Task: estimate the r2SCAN+rVV10 result for KInSb4 (space group C2).
Answer: bulk modulus B_0 17 GPa

Q: What does r2SCAN give for RuOs3Si4 (space group Im-3m)?
A: The bulk modulus B_0 is 310 GPa.

Q: What does r2SCAN give for Cu₆Cd₃Sb₄Se₁₂ (space group R3)?
A: The bulk modulus B_0 is 50 GPa.

Task: estimate the r2SCAN result for cubic SrCuO₃.
Answer: bulk modulus B_0 150 GPa

Task: estimate the r2SCAN+rVV10 result for Ba₃LaZr₂Ti₂N₈ (space group Pm).
Answer: bulk modulus B_0 124 GPa

Q: What does r2SCAN+rVV10 give for AlGe2S4 (space group Fd-3m)?
A: The bulk modulus B_0 is 72 GPa.

Task: estimate the r2SCAN result for Ca₄In₂O (calcium indium oxide) (space group I4₁/amd).
Answer: bulk modulus B_0 49 GPa

Q: What does r2SCAN give for GaAlO3 (space group Pna21)?
A: The bulk modulus B_0 is 213 GPa.

Q: What does r2SCAN give for Mn2Ru6N (space group P-3m1)?
A: The bulk modulus B_0 is 262 GPa.

Q: What does r2SCAN give for SrTi2O5 (space group Cmcm)?
A: The bulk modulus B_0 is 148 GPa.

Task: estimate the r2SCAN result for Be₂Si₅N₈ (space group P4̄2m).
Answer: bulk modulus B_0 232 GPa

Task: estimate the r2SCAN result for Sc₂Si₄O₁₁ (space group P1̄).
Answer: bulk modulus B_0 124 GPa

Q: What does r2SCAN give for the Ta-Nb-In-Sn compound TaNb₅InSn (space group Pmm2)?
A: The bulk modulus B_0 is 168 GPa.

Q: What does r2SCAN give for Ni₃Zr₄S₈ (nickel zirconium sulfide) (space group P3m1)?
A: The bulk modulus B_0 is 94 GPa.

Task: estimate the r2SCAN+U result for NbV₃O₁₀ (niobium vanadium oxide) (space group P4/n).
Answer: bulk modulus B_0 35 GPa

Task: estimate the PBEsol result for MgV₂CN₂ (space group P6₃/mmc).
Answer: bulk modulus B_0 258 GPa

Q: What does r2SCAN+U give for Cu₂NiTiO₄ (copper nickel titanium oxide) (space group C2/c)?
A: The bulk modulus B_0 is 157 GPa.

Q: What does r2SCAN give for Tb₂InGe₂ (terbium indium germanide) (space group P4/mbm)?
A: The bulk modulus B_0 is 74 GPa.

Q: What does r2SCAN+rVV10 give for YTe₂ (yttrium telluride) (space group P4/nmm)?
A: The bulk modulus B_0 is 65 GPa.

Q: What does r2SCAN give for Mn₂Ni₈Ga₄AlSi (space group R3̄m)?
A: The bulk modulus B_0 is 169 GPa.

Q: What does r2SCAN give for Li5GeP3 (space group Imm2)?
A: The bulk modulus B_0 is 44 GPa.

Task: estimate the r2SCAN result for K₃TaNb₂(BO₃)₆ (space group P1̄).
Answer: bulk modulus B_0 58 GPa

Task: estimate the r2SCAN+rVV10 result for (C₂H₆)(CH₄)(HCl)₂(PBrF₂) (space group P1).
Answer: bulk modulus B_0 6 GPa

Q: What does r2SCAN give for Sr₄La₄Al₆WSiO₂₄ (space group Cmmm)?
A: The bulk modulus B_0 is 195 GPa.